orthorhombic La₃GaO₆ in Cmc2₁, interstitial Be (Beᵢ) | the study of a defect (r2SCAN, against HSE06's band edges) | defect formation energy (DFE) with E_F at the center of the band gap, under defect-favoring growth conditions: 0.85 eV | energy to form the interstitial from its elemental reservoir at a mid-gap Fermi level: -1.24 eV
rhombohedral MgB₉N in R3̄m, Li on the Mg site (LiMg) | the study of a defect (r2SCAN, against HSE06's band edges) | defect formation energy (DFE) with E_F at the center of the band gap, under defect-favoring growth conditions: -0.66 eV | formation energy of the defect on its preferred site (Fermi level at midgap, most favourable chemical potentials): -0.66 eV
monoclinic Ag₂CdSnSeS₃ in Cm, Pt on the Ag site (PtAg) | the study of a defect (r2SCAN+rVV10, against HSE06's band edges) | defect formation energy (DFE) with E_F at the center of the band gap, under defect-favoring growth conditions: 1.98 eV
tetragonal ordered Zr₀.₇₅Ti₀.₂₅O₂ in I4̄2m, Ca on the Zr site (CaZr) | the study of a defect (r2SCAN, against HSE06's band edges, with one trapped carrier's self-interaction removed) | defect formation energy (DFE) with E_F at the center of the band gap, under defect-favoring growth conditions: 0.50 eV
orthorhombic Zn₂GaO₂N in Cmc2₁, interstitial Mg (Mgᵢ) | the study of a defect (r2SCAN, against HSE06's band edges) | defect formation energy (DFE) with E_F at the center of the band gap, under defect-favoring growth conditions: 1.90 eV | energy to form the interstitial from its elemental reservoir at a mid-gap Fermi level: -0.78 eV
Zn2SnSiP4 in I-4, interstitial Li | the study of a defect (r2SCAN, against HSE06's band edges) | defect formation energy (DFE) with E_F at the center of the band gap, under defect-favoring growth conditions: 0.76 eV | energy to form the interstitial from its elemental reservoir at a mid-gap Fermi level: -0.33 eV
monoclinic K₃DyAs₂S₈ in C2/c, interstitial Cd (Cdᵢ) | the study of a defect (r2SCAN+rVV10, against HSE06's band edges) | defect formation energy (DFE) with E_F at the center of the band gap, under defect-favoring growth conditions: 2.15 eV | energy to form the interstitial from its elemental reservoir at a mid-gap Fermi level: 0.61 eV
trigonal HfSe₂ in P3̄m1, Se interstitial (Seᵢ) | the study of a defect (r2SCAN+rVV10, against HSE06's band edges) | defect formation energy (DFE) with E_F at the center of the band gap, under defect-favoring growth conditions: 1.61 eV | energy to form the interstitial from its elemental reservoir at a mid-gap Fermi level: 1.56 eV